DFT results

Au2Pd2Ti3Zr5 in Imm2 | r2SCAN meta-GGA | avg. distance from Ti to its 13 NNs 3.072 Å